Q: What does PBEsol give for Ta2WNb [F-43m]?
A: The cell volume per atom is 17.0 Å3/atom.

Q: What does CHGNet 0.3.0 (machine-learned potential) give for TaMo5 [P2/m] (+2% uniaxial strain along [100])?
A: The cell volume per atom is 16.3 Å3/atom.